{"compound": "InAs1−xSbx (x = 0.125)/InxAl1−xAs (x = 0.5) interface on a (001) InAs substrate", "method": "HSE06 with spin–orbit coupling", "electron barrier from the first layer into the second [eV]": 0.610, "hole barrier from the first layer into the second [eV]": 0.281, "theoretical first layer's gap [eV]": 0.136, "theoretical second layer's gap [eV]": 1.03}
{"compound": "ZnGa2O4(001) with a Co(0001) overlayer", "method": "r2SCAN+rVV10", "spacing [Å]": 1.74}
{"compound": "Fm-3m Mg2Sn(110) covered by Pm-3m SrTiO3(110)", "method": "r2SCAN+rVV10", "work of separation [J/m²]": 1.51, "shortest distance across [Å]": 1.94, "interface dipole [eV]": -0.198}
{"compound": "Fm-3m PbF2(111) on R-3c Al2O3(0001)", "method": "r2SCAN+rVV10 with HSE06 band edges", "valence offset (film less substrate) [eV]": -0.300, "conduction offset (film less substrate) [eV]": -3.07}
{"compound": "P3_121 Se(10-10) covered by P6_3/mmc MoSe2(0001)", "method": "r2SCAN+rVV10", "work of separation [J/m²]": 0.261, "shortest distance across [Å]": 3.32, "interface dipole [eV]": 0.0545}
{"compound": "MoO3/MgAl2S4 bilayer", "method": "r2SCAN+rVV10", "remark": "unreliable, as it has next to no gap", "binding energy [meV/Å²]": 11.4, "spacing [Å]": 3.03}
{"compound": "Pnma YScO3(001) covered by Pnma GdScO3(100), fit 4", "method": "r2SCAN+rVV10", "work of separation [J/m²]": 2.89, "shortest distance across [Å]": 2.05, "interface dipole [eV]": -0.0744}
{"compound": "Fm-3m NaCl(110)/Pna2_1 ZnGeN2(010) interface", "method": "r2SCAN+rVV10 with HSE06 band edges", "valence offset (film less substrate) [eV]": -2.22, "conduction offset (film less substrate) [eV]": 1.20}
{"compound": "Immm Rb2PtS2(013) covered by Fm-3m LiBr(110)", "method": "r2SCAN+rVV10", "work of separation [J/m²]": 0.609, "shortest distance across [Å]": 2.26, "interface dipole [eV]": 2.22}
{"compound": "R-3m RbHoO2(10-11)/Pnma Bi2S3(100) interface", "method": "r2SCAN+rVV10 with HSE06 band edges", "remark": "4f levels left out", "valence offset (film less substrate) [eV]": -0.837, "conduction offset (film less substrate) [eV]": 2.60}
{"compound": "ZrTaB4", "space_group": "P6/mmm", "system": "(10-13) surface", "method": "r2SCAN", "work function [eV]": 4.06}
{"compound": "Pnma CsPbBr3(010) covered by I-42m Cu2CdSnTe4(101)", "method": "r2SCAN+rVV10", "work of separation [J/m²]": 0.367, "shortest distance across [Å]": 2.43, "interface dipole [eV]": 0.281}
{"compound": "Fm-3m Ba2MgWO6(110) on F-43m CdTe(110)", "method": "r2SCAN+rVV10", "work of separation [J/m²]": 0.403, "shortest distance across [Å]": 2.25, "interface dipole [eV]": -0.729}
{"compound": "Al1 Cu1 Hf5 Ti2", "space_group": "Cmmm", "method": "r2SCAN", "bulk modulus [GPa]": 111}
{"compound": "Si1 Ta3 Zr2", "space_group": "P6_3/mmc", "method": "r2SCAN", "energy of formation [eV/atom]": -0.21}
{"compound": "Fm-3m Au(111) on P-3m1 CaO2H2(0001)", "method": "r2SCAN+rVV10", "remark": "this method failed a lab check: work of separation", "work of separation [J/m²]": 0.428}
{"compound": "Pnma SrHfO3(010) covered by I4_1/amd YSi2(001)", "method": "r2SCAN+rVV10", "shortest distance across [Å]": 1.79, "interface dipole [eV]": 1.43}
{"compound": "C7 Pa3 Y2", "space_group": "I4/mmm", "method": "r2SCAN", "density [g/cm³]": 8.54, "energy above competing phases [meV/atom]": 38, "cohesive energy [eV/atom]": 7.18, "states at Fermi level [per eV per atom]": 0.47}
{"compound": "LiCuMg3S4", "space_group": "R3m", "method": "r2SCAN", "volume [Å³/atom]": 16.5}
{"compound": "P-42m AgIn5Se8(001) covered by Fm-3m MgO(100)", "method": "r2SCAN+rVV10", "work of separation [J/m²]": 0.430, "shortest distance across [Å]": 2.38, "interface dipole [eV]": -0.321}
{"compound": "Mo2NiB2 (molybdenum nickel boride)", "space_group": "Immm", "system": "partner: sapphire(0001)", "method": "r2SCAN", "work of adhesion to sapphire(0001) by r2SCAN [J/m²]": 2.52, "wetting ratio with sapphire(0001) by r2SCAN": 0.33}
{"compound": "P1 Zr3(201)", "space_group": "Pnma", "method": "r2SCAN", "surface energy [J/m2]": 1.85}
{"compound": "Im-3m Cr(110) on F-43m ZnSe(110)", "method": "r2SCAN+rVV10", "shortest distance across [Å]": 2.51, "interface dipole [eV]": 1.29}
{"compound": "phosphorene on MoTeS", "method": "r2SCAN+rVV10 with HSE06 band edges", "remark": "this method failed a lab check: barrier for holes", "hole barrier from the lower sheet into the upper [eV]": -0.807}